Simulation summary

Q: What does PET-MAD-S 1.6 (machine-learned potential) give for Zn6Se5S (P31m)?
A: The isotropic aggregate V_S is 2.398 km s⁻¹ and the Debye characteristic temperature from elastic data is 283.6 K.